r²SCAN predicts that an O atom (bonded to 1 In and 3 Zn; 3.10 Å from the defect) at an O vacancy holding two H (charge 0; as two H on metals; the missing O was bonded to 2 In and 2 Zn; nearest metals Zn at 2.1 Å, In at 2.2 Å, Zn at 2.6 Å, In at 3.2 Å and Ga at 3.4 Å) in amorphous InGaZnO4 with a low mass density of 5.24 g cm⁻³ (remark: such values missed their lab check; a learned potential made the glass; includes a lasting rearrangement of the glass) has a quadrupole coupling C_Q of ¹⁷O of 2.03 MHz and a field-gradient asymmetry η of 0.83.